Simulation summary

[HISS] interstitial oxygen in amorphous gallium zinc oxide (Ga:Zn = 1:5), at a site where it relaxes in charge state 0 to a peroxide ion, with O–Zn bonds of 2.02, 2.03 and 2.10 Å on one O and 1.96 and 2.16 Å on the other (remark: a learned potential made the glass; not checked against measurements, and a related check on crystals missed; a single hole may be bound too weakly; one site in one model; a lower form exists; includes a lasting rearrangement of the glass): transition level below conduction band (-1/-2) = 1.99 eV, transition level above valence band (-1/-2) = 1.38 eV
[r2SCAN+rVV10] a shorted capacitor of polar (Pca21) HfO2 (001) between Ti-ended TiN(111) electrodes, 8 cation planes thick, rock-salt TiN strained to fit the film, abrupt single-domain model, polarization counted from cubic fluorite, with 1/2 O removed and 1/2 N added for each outermost cation at its top interface, polarized away from the top interface, at the interface that the polarization points toward (remark: not checked against measurements): distance from the film's outermost cations to the electrode's first plane = 2.60 Å, buckling of the electrode's first plane = 0.25 Å, Bader charge of the nearer half of the electrode = 4.02 e/nm², mean Bader charge of the film's outermost O = -1.34 e, greatest height of the film's O beyond its outermost cations = 1.40 Å
[ωB97M-V/C-PCM//B3LYP-D4] oxidation of the Si-Si linkage in Si(SiH₃)F₂-SiH₃ (a molecular model of silicon) in aqueous media with H₂O₂ as the oxidant, 6 extra explicit H2O, [etchant] = 1 M, multistep oxidation pathway (remark: this method missed its lab check; the change with temperature is unreliable): log10 of the Eyring rate per bond in s⁻¹ (80 °C, 1 mol/L of etchant) = 0.3
[LDA on rescaled PBEsol geometries] Cu (copper) [Fm3̄m], kink in a densely packed, square-faceted step of type A on the (111) facet, from the unreconstructed (15 13 23) vicinal surface, kink spacing 11.4 Å, terrace width 8.3 Å (remark: the same calculation in r2SCAN+rVV10 missed its lab check; not converged with the slab's thickness or the k-mesh): mean distance between thermal kinks (estimated at 25 °C for independent kinks) = 86 nm, mean distance between thermal kinks (estimated at 200 °C for independent kinks) = 7.9 nm